Computed values

- monoclinic ordered Ge₂.₅Si₁.₅C₃ (Cm, #8), +2% biaxial strain in the (001) plane: r2SCAN meta-GGA unit cell dimension a 24.21 Å, b 3.313 Å, cell length c 4.681 Å, ρ 4.685 g/cm3, nearest-neighbor distance averaged over all atoms 1.849 Å, smallest first-neighbour distance of germanium 1.988 Å
- C3H12AlN (R3m): DD-r2SCANH calculated bandgap 8.99 eV
- rhombohedral C₄F₆ (R3̄m, #166): rVV10 formation enthalpy -1.12 eV per atom
- Cs2Au2HfSe4 (C222): GGA-PBEsol bulk modulus B_0 29 GPa
- hexagonal BaCu₂Si (P6₃/mmc, #194): GGA-PBEsol DOS within ~0.2 eV of E_F 0.398 states/eV per atom
- tetragonal Rb₂MgF₂I₂ (I4/mmm, #139): GGA-PBEsol calculated smallest valence-to-conduction band gap at the same k-point 3.309 eV
- D88 Mn₅Ge₃, +1.2% biaxial strain in the (0001) plane: PBEsol+DMFT maximum long-time d-shell magnetic moment in the paramagnetic phase 2.932 μB, largest instantaneous d-shell magnetic moment 3.238 μB
- tetragonal BeFe₂Si (P4/mmm, #123): vdW-DF2 formation enthalpy -0.13 eV per atom
- Co4Pd3Ni3 (P3m1), +2% uniaxial strain along [11-20]: HSE06 hybrid DFT magnetic moment 1.18 μ_B/atom
- rhombohedral InAlO₃ (R3c, #161), -3% biaxial strain in the (10-10) plane: DFT-LDA calculated bandgap 2.49 eV
- monoclinic ScOI (C2/m, #12): HSE06+D3 volume per atom 22.7 Å3/atom
- monoclinic Y₂Mn₂Ga₂B (C2/m, #12): GGA-PBEsol lowest q = 0 optical phonon frequency ν_opt (minus sign if imaginary) 109.5 1/cm